Simulation summary

* Zn₃CrAlO₆ (#160): PBE+U formation energy -2.27 eV per atom